Computed values

## MgIn₄Te₄ (space group R-3m)
r²SCAN+rVV10 results
mean surface energy of the equilibrium shape: 0.28 J/m²
share of the equilibrium shape on its main form of face: 50 %
flatness of the equilibrium shape: 2.18
elongation of the equilibrium shape: 1
sphericity of the equilibrium shape: 0.82
formation energy of a 5 nm particle: -0.363 eV per atom

## CsNb₁₆Si₄Te₁₆ (space group P4/m)
r²SCAN+rVV10 results
mean surface energy of the equilibrium shape: 0.19 J/m²
share of the equilibrium shape on its main form of face: 77 %
flatness of the equilibrium shape: 1
elongation of the equilibrium shape: 8.68
sphericity of the equilibrium shape: 0.60
formation energy of a 5 nm particle: -0.682 eV per atom